| crystal | system | theory | remark | EB(Y 3d5/2) − EB(substrate Y 3d5/2) [eV] | Y 3d5/2 initial-state shift vs. the substrate line [eV] | Y 3d5/2 XPS shift due to final-state effects, measured from the substrate's own peak [eV] |
|---|---|---|---|---|---|---|
| C-type (bixbyite) Y2O3(111) without adsorbates | surface Y atom (bonded to 5 O, and to F of the adsorbate; 0.9 Å below the adsorbate-free surface's top heavy atom; one of 2 alike) beside reacted MoF6 (split into F5Mo (on O and Y) and F (on Y)), θ = 0.52 nm⁻² | r2SCAN ΔSCF on r2SCAN+rVV10 geometries | its lab check passed, but had no case like this; other products may be lower; less sure for a transition metal in a compound | 0.36 | 0.24 | 0.12 |